Simulation summary

We ran r2SCAN on Ni4Al (I4/m) and found that its R(450 nm) is 62 %, its R(550 nm) is 64 %, its R(633 nm) is 66 % and its R(650 nm) is 66 %.

When Ca5PdO6 (C2/m) is calculated with r2SCAN, the T_N is 6.5 K, the molecular-field ordering temperature is 13 K, the Curie–Weiss temperature is -10 K, the magnon energy bandwidth is 3.6 meV, the spin-wave velocity along the fastest direction is 3.1 km/s and the slowest magnon speed is 0.52 km/s.

When WMoRuIr (Pmmm) is calculated with r2SCAN, the stiffness coefficient c44 is 258 GPa, the stiffness coefficient c55 is 204 GPa and the stiffness coefficient c66 is 201 GPa.

When La4Sb2N2Se (C2/m) is calculated with r2SCAN+rVV10, the shear modulus μ is 23.7 GPa, the modulus of elasticity is 59.6 GPa, the Poisson ratio is 0.26, the calculated density is 5.73 g/cm3, the hydrostatic bulk modulus is 35.5 GPa and the universal anisotropic index is 2.1.

We ran r2SCAN+rVV10 on C6H4Cl4GaNSTe (P-1) and found that its energy above the hull (EAH) is 239 meV per atom, its E_coh per atom is 4.45 eV/atom, its calculated density is 2.51 g/cm3 and its spin-orbit-corrected formation energy per atom is -0.326 eV/atom.

We ran r2SCAN on Ag3(O2)F2 (C2/m) and found that its ρλ product along the least favorable axis is 153 ×10⁻¹⁶ Ω m² and its transport spin polarization is -96 %.

We ran r2SCAN + SOC on Fe3Sb (Fm-3m) and found that its orbital contribution to the Sb magnetic moment with spins oriented along the a axis is 0.004 μ_B.

We ran r2SCAN+U on CeUVO6 (P-31c) and found that its volume magnetization μ_0M is 0.27 T.

When Rb2USe2S2 (Immm) is calculated with HSE06, the theoretical band gap is 1.17 eV.

We ran r2SCAN shifted to the HSE06 gap on LaCl2F (C2/c) and found that its absorption threshold for vertical transitions at α = 1 μm⁻¹ is 6.58 eV, its theoretical energy difference ΔE (absorption onset minus band gap) is 0.08 eV, its absorption threshold for vertical transitions at α = 10 μm⁻¹ is 6.71 eV, its α_direct at λ = 589 nm is 0.00 per μm and its photovoltaic efficiency limit of a 0.5 μm film from direct optical transitions is 0.0 %.

When La5Zn4In (P4/mmm) is calculated with r2SCAN, the shear modulus μ is 24.4 GPa, the modulus of elasticity is 62.9 GPa, the Poisson ratio is 0.29, the calculated density is 6.51 g/cm3, the hydrostatic bulk modulus is 49.2 GPa and the universal anisotropic index is 1.1.

We ran r2SCAN on ScRu2Al (Imm2) and found that its average interband ε₂ between 800 and 2500 nm is 34.